First-principles data

With HISS, we obtain for Ba2CuP2O8 (001) [C2/m] (13.2 Å thick film) (remark: not the ground state) an ionization energy of 7.36 eV.
With r²SCAN, we obtain for LaZnPS (11-20) [R-3m] (4.3 Å thick film) an ionization energy of 4.76 eV.
With WC, we obtain for the (100) surface of Pb2SeTe [Pmn21] (6.8 Å film) an ionization energy of 4.61 eV.
With HSE06, we obtain for Sr2VN3 (001) [C2/c] (6.1 Å thick film) an ionization energy of 4.22 eV.
Calculations on the (100) surface of In4GaAs2Sb3 [Imm2] (6.7 Å film) with GGA-PBEsol yield an ionization energy of 4.65 eV.
With HISS, we obtain for the (001) surface plane of CsBH4 (cesium tetrahydridoborate) [F-43m] (14.4 Å thick film) an ionization energy of 7.83 eV.
Calculations on CaSnS2 (101) [P4/nmm] (7.6 Å thick film) with HSE06 yield an ionization energy of 5.80 eV.
With LDA, we obtain for a neutral S-site vacancy (site 2 of 3) in a sheet of ZnPS3 (30-atom host supercell) (remark: doubtful) an ionization energy of 6.39 eV.